Calculated properties

crystal  symmetry  system  functional  remark  result
ordered Sn₀.₅Ge₀.₅  #8  neutral Li interstitial, 36-atom supercell, Sn-rich conditions  DFT-LDA  doubtful: it includes the strain energy of another functional's geometry  energy of formation -0.5 eV
La2ScGe2  P4/mbm  (100) surface, 14.9 Å film  DFT-LDA  doubtful: it includes the strain energy of another functional's geometry  surface energy per unit area 1.4 J/m2
BeP₂(001)  #15  3.7 Å slab  r2SCAN meta-GGA  -  mean nearest-neighbour (NN) spacing 2.161 Å; film thickness t from the outermost nuclear positions 2.995 Å; shortest interatomic contact 2.112 Å
ZrMn₆Ge₆(101̄1)  #191  11.5 Å slab  GGA-PBEsol  -  work function 4.6 eV